r²SCAN+rVV10 predicts that the etch step (*Ge)(*Si)(*SiH)SiF + HF(g) → (*Ge)(*Si)SiF2 + *SiH2 (HF breaking the Si-Si dimer bond; Ge in place of one of the site's Si neighbours) on mono-H-terminated Si(100)-(2×1) (one H bonded to each dimer atom) (1.18 nm² cell) has a length of the new Si-F bond in the product of 1.60 Å and a length of the new Si-H bond in the product of 1.48 Å.

r²SCAN+rVV10 predicts that the etch step (*N)2(*NH)Si(OH) + HF(g) + H2O(g) → (*N)(*NH)SiF(OH) + *NH + H2O(g) (HF breaking the Si-N back bond (to *N), with H2O as the proton's relay) on β-Si3N4(0001) with 6.0 OH and 6.0 NH per nm² (1.50 nm² cell) (remark: the surface is metastable, as it has a lower form) has a length of the new Si-F bond in the product of 1.62 Å and a length of the new N-H bond in the product of 1.02 Å.

r²SCAN+rVV10 predicts that the etch step (*O)3Si(SH) + HF(g) + H2O(g) → (*O)2SiF(SH) + *OH + H2O(g) (HF breaking the Si-O back bond, with H2O as the proton's relay) on low-cristobalite SiO2(101) carrying 4.9 single silanol (≡Si–OH) sites per nm² (1.63 nm² cell) has a length of the new Si-F bond in the product of 1.61 Å and a length of the new O-H bond in the product of 0.96 Å.